Simulation summary

| Crystal | Space group | Functional | Remark | Result |
|---|---|---|---|---|
| Na8Li15F23 | P-1 | r2SCAN+rVV10 | - | shear modulus μ 21.5 GPa; modulus of elasticity 54.3 GPa |
| CsNiCl3 | P6_3/mmc | r2SCAN+rVV10 | - | magnetization M 0.00 μB per atom |
| Pt5Si2 | I4/mmm | r2SCAN | - | magnetization M 0.00 μB per atom |
| LiCuSbO4 | Imma | r2SCAN | the magnetic order is undecided | magnetization M 0.14 μB per atom |